DFT results

clean NiSi(010) (Pnma setting, b the shortest axis), surface Ni atom (bonded to 4 Si, and to Cl of the adsorbate; 0.2 Å above the adsorbate-free surface's top heavy atom) beside intact adsorbed SiMe2Cl2, coverage 0.89 × 10¹⁴ cm⁻² / r2SCAN+rVV10 (remark: the thin slab distorts; the surface is metastable, as it has a lower form; at best metastable, as a reacted form is lower) / shortest bond length Ni-Si 2.24 Å / longest bond length Ni-Si 2.36 Å / bond length Ni-Cl (to the adsorbate) 2.48 Å